* TiAu$_3$Zn$_3$ (10$\bar{1}$1) in R$\bar{3}$, 11.0 Å film: HSE06 (remark: doubtful) work function 4.36 eV
* Sc2IrCo in Fm-3m, neutral Co vacancy, 32-atom cell: r2SCAN mean outward shift of the defect site's first shell of neighbours -0.012 Å, largest shift of a host atom 0.022 Å
* Sc2Mn2FeCo3C2 in Fmmm: HSE06 computed band gap 0.00 eV
* SrBi$_2$SnO$_6$ in R3, neutral bismuth-site vacancy (V$_\text{Bi}$) (site 1 of 2), 30-atom cell, from the pure elements: PBEsol (remark: doubtful: two programs disagree under PBEsol) formation energy 4.80 eV
* γ-MnO2 in C2/m, (001) surface, 6.0 Å film: r2SCAN (remark: not the ground state) electron affinity 6.96 eV [measured: MnO2 (β, P42/mnm): electron affinity = 5.29 eV (pyrolytic, n-type, high vacuum after heat treatment)]
* stannite Cu$_2$CdSnTe$_4$, manganese-for-copper substitution (Mn$_\text{Cu}$), 10% Mn: B1WC net spin moment of the cell 4.002 μB, largest spin moment on one atom 4.345 μB
* TaNb7 in I4/mmm, neutral Nb vacancy (site 1 of 3), 32-atom cell: r2SCAN mean outward shift of the defect site's first shell of neighbours -0.041 Å, largest shift of a host atom 0.051 Å
* inverse Heusler Mn$_2$CoGe in F$\bar{4}$3m, nickel-for-germanium substitution (Ni$_\text{Ge}$), 1 in 8: PBEsol (remark: doubtful) substitution energy 0.92 eV
* BaAu$_2$In in R$\bar{3}$m: r2SCAN lattice constant a 4.791 Å, lattice constant c 16.81 Å
* Fe7Pt3Ni2 in P2/m: PBEsol density of states within about 0.4 eV of the Fermi level 0.967 states/eV per atom, spin polarisation near the Fermi level -32.27 %, largest spin moment on one atom 2.721 μB
* InAl$_5$P$_3$As$_3$ in P3m1: r2SCAN formation energy -0.30 eV/atom
* Fe$_5$CoNi$_4$ in P4/m: PBEsol volume 10.8 Å³/atom